With r2SCAN with HSE06 band edges, we obtain for Si replacing O in tetragonal lead titanium oxide (lattice site of multiplicity 1 and Wyckoff letter b, bonded to 1 Ti, bond lengths averaging 1.76 Å) (remark: a charge may not be stable; a further charge may be stable) a maximum stable charge state of 6 e and a lowest thermodynamically stable charge state of -2 e.

Calculations on an O atom (bonded to 1 In and 2 Zn; to 2 In and 2 Zn without the defect; 3.02 Å from the defect) at an O vacancy holding two H (charge +2; as one H on metal and a hydroxyl; the missing O was bonded to 1 In, 1 Ga and 1 Zn; nearest metals Zn at 1.7 Å, Ga at 2.0 Å, In at 2.8 Å, Zn at 3.3 Å and Zn at 3.3 Å) in a-InGaZnO (In:Ga:Zn = 5:1:6) with DFT-r2SCAN (remark: such values missed their lab check; a learned potential made the glass) yield a C_Q (e²qQ/h) of ¹⁷O of 3.70 MHz and an electric field gradient asymmetry parameter of 0.41.